Computed values

hybrid DFT (HSE06) gives Sn substituting for Ga (12-fold site) in Zr3IrGa5 (P31m) (1 in 15) an average DOS within approximately ±0.4 eV of the Fermi level of 0.367 states/eV per atom.
r²SCAN+D3(BJ) gives HfPtSe3Te (Cm, monoclinic) a cell volume per atom of 25 Å^3/atom.
DFT-LDA predicts that LaCu3Ge2 (P63/mmc, hexagonal) has an average DOS within approximately ±0.4 eV of the Fermi level of 0.378 states/eV per atom.
HISS gives NaMg2InSe4 (I-42m, tetragonal) a calculated max. energy gap near EF of 3.401 eV and a calculated HOMO-LUMO gap of 3.401 eV.
DFT (PBEsol) predicts that a (100) slab of CaMgSi2P4 (I-4, tetragonal) (9.5 Å thick film) has a conduction band minimum below the vacuum level of 4.6 eV.
MS1 predicts that Ge substituting for P in CsRbCd2P2 (P-3m1) (1 in 8) (remark: doubtful: the moment doesn't fit the electron count, so bands are partly filled on this k-mesh) has a calculated HOMO-LUMO gap of 0.000 eV.
DFT (PBEsol) predicts that Ir substituting for Pt in NiAs-type PtSn (P63/mmc) (1 in 16) has a ΔE_sub of 0.6 eV.
hybrid DFT (HSE06) predicts that a (100) slab of UBN (Cmcm, orthorhombic) (7.1 Å thick film) has a workfunction of 3.5 eV.
DFT (r2SCAN) gives a (110) slab of TiRuRhZn (F-43m, cubic) (6.4 Å thick film) a calculated electronic band gap of 0.0 eV.
DFT (r2SCAN) gives a (100) slab of Pd2CuAl (I4/mmm, tetragonal) (12.0 Å thick film) a surface energy γ of 1.7 J m-2.
DFT (r2SCAN) predicts that a (11-20) slab of ScNbN2 (P63/mmc, hexagonal) (7.6 Å thick film) has a workfunction of 3.3 eV.
DFT (r2SCAN) predicts that a (110) slab of Mg3HfAu4 (P4/mmm, tetragonal) (4.6 Å thick film) has a ⟨dNN⟩ of 2.776 Å, a film thickness measured between the outermost atomic centers of 2.718 Å and a minimum nearest-neighbour distance of 2.756 Å.
DFT (r2SCAN) gives a phosphorus dopant on an oxygen site (site 1 of 4) in Bi2Fe4O9 (Pbam, orthorhombic) (1/18 substitution) (remark: not the ground state; doubtful: the run may have ended in a false, metastable or unconverged electronic or spin state) a unit cell dimension a of 8.137 Å, a lattice parameter b of 8.474 Å, a c lattice constant of 6.046 Å, a mean distance between the dopant and its 2 nearest neighbours of 2.033 Å and a ΔV/V (per-atom volumes) of 1.291 %.
hybrid DFT (HSE06) predicts that NbMoCr2C2 (P4mm, tetragonal) has a calculated electronic band gap of 0.0 eV.
DFT (r2SCAN) gives a neutral germanium-site vacancy in La3AgAl3Ge2 (P31m, trigonal) (relative to the pure elements, supercell of 27 atoms) a defect formation enthalpy ΔHf of 1.9 eV.
PBEsol+SOC predicts that P substituting for O in PuO2 (Fm-3m) (12.5% P) has a net spin magnetic moment per cell of 13.73 μ_B, a largest local magnetic moment (spin contribution) of 3.685 μ_B and a maximum on-site orbital magnetic moment (absolute value) of 2.394 μ_B.
hybrid DFT (HSE06) predicts that a neutral indium-site vacancy (site 2 of 2) in In3Ga5Sb8 (P-4m2, tetragonal) (relative to the pure elements, supercell of 32 atoms) (remark: doubtful: it includes the strain energy of another functional's geometry) has a defect formation enthalpy ΔHf of 3.0 eV.
DFT (r2SCAN) predicts that CuHg2GaSe4 (I-4, tetragonal) has a unit cell dimension a of 5.928 Å and a c lattice constant of 11.55 Å.
DFT (r2SCAN) gives V3CrMn (Cmcm) a cell volume per atom of 12 Å^3/atom.
hybrid DFT (HSE06) gives neutral boron on the nickel site (site 2 of 3) in Ni7B3 (P63mc, hexagonal) (nickel-rich, 40 atoms/cell) (remark: doubtful: it includes the strain energy of another functional's geometry) a defect formation enthalpy ΔHf of 2.7 eV.
HSE12s predicts that Rb2LiTiCl6 (P-3m1, trigonal) (remark: without LO-TO splitting) has a highest phonon wavenumber at q = 0 (without LO–TO splitting) of 383 cm^-1.
hybrid DFT (HSE06) gives a (100) slab of ScNi2Al2 (P4/nmm, tetragonal) (5.7 Å thick film) a workfunction of 4.2 eV.
DFT (r2SCAN) gives a tellurium dopant on a selenium site in a sheet of ScAgP2Se6 (1/18 substitution) a valence band maximum below the vacuum level of 5.8 eV.
DFT (r2SCAN) gives Ge substituting for Al in Pt2PdAl (Fmmm) (1 in 8) a unit cell dimension a of 7.654 Å, a lattice parameter b of 7.717 Å, a c lattice constant of 7.971 Å, a mean distance between the dopant and its 12 nearest neighbours of 2.769 Å and a ΔV/V (per-atom volumes) of 0.352 %.
DFT (PBEsol) gives GaAl6P7 (R3, rhombohedral) a calculated max. energy gap near EF of 1.458 eV and a calculated HOMO-LUMO gap of 1.458 eV.
DFT-LDA predicts that a (010) slab of SrZrPdTe3 (P21/m, monoclinic) (6.2 Å thick film) has a workfunction of 4.5 eV.
HSE03 predicts that a (001) slab of PtAu5Cu6 (Immm, orthorhombic) (17.7 Å thick film) has a calculated electronic band gap of 0.0 eV.
TM gives Au substituting for Pt (next to 3 Al and 5 Ru) in Ru3Pt4NiAl4 (Cm) (1 in 12) (remark: doubtful: it includes the strain energy of another functional's geometry) a ΔE_sub of 0.9 eV.
hybrid DFT (HSE06) gives a calcium dopant on a cadmium site in wurtzite cadmium(II) selenide (P63mc, hexagonal) (1/18 substitution) (remark: doubtful: it includes the strain energy of another functional's geometry) a ΔE_sub of -2.3 eV.
r²SCAN+SOC gives TaW3Mo (Fmm2) an average DOS within approximately ±0.4 eV of the Fermi level of 0.421 states/eV per atom.
SCAN+rVV10 gives Fe substituting for Ta in TaSi2 (P3112) (1 in 9) an average DOS within approximately ±0.4 eV of the Fermi level of 0.290 states/eV per atom.
r²SCAN+SOC gives Sr2CaLaTe4 (P2/m) a cell volume per atom of 35 Å^3/atom.